DFT results

r2SCAN run on monoclinic HfO₂ [P2₁/c, no. 14], F(O)–Hᵢ center, 3-fold Hf-coordinated O site, mean distance 2.08 Å, total magnetic moment 1 μB for q = -1 and 0 μB for q = -2, metastable configuration for q = -2 (remark: one charge is never the lowest (negative U); one charge would lose its carrier to a band; such values missed their lab check) finished: ΔE_rel at q = -1, initial geometry q = -2 = 0.64 eV, Huang–Rhys S of the final charge state -1 after a vertical transition at the geometry of charge state -2 = 18, effective phonon energy at charge -1, -1/-2 configuration coordinate = 24 meV, effective phonon energy at charge -2, -1/-2 configuration coordinate = 22 meV